| crystal | system | theory | remark | C_Q (e²qQ/h) of ¹⁷O [MHz] | electric field gradient asymmetry parameter |
|---|---|---|---|---|---|
| reduced-density amorphous InGaZnO₄ (ρ = 4.75 g cm⁻³) | O atom (bonded to 1 In, 1 Ga and 1 Zn; to 2 In, 1 Ga and 1 Zn without the defect; 1.90 Å from the defect) at an O vacancy (charge 0; the missing O was bonded to 1 In, 1 Ga and 2 Zn; nearest metals Zn at 2.1 Å, Ga at 2.2 Å, In at 2.3 Å, Zn at 2.4 Å and Zn at 3.0 Å) | r2SCAN | such values missed their lab check; a learned potential made the glass | 5.01 | 0.42 |